{"compound": "Fe14ZnAl", "space_group": "#123", "method": "r2SCAN meta-GGA", "net spin moment [μB per atom]": 2.25}
{"compound": "BaCoGe2", "space_group": "#63", "method": "r2SCAN meta-GGA", "net spin moment [μB per atom]": 0.00}
{"compound": "SrPu2Se4", "space_group": "#63", "method": "r2SCAN+rVV10", "net spin moment [μB per atom]": 0.71}
{"compound": "Na4CeNp3Te8", "space_group": "#166", "method": "r2SCAN+rVV10", "net spin moment [μB per atom]": 0.81}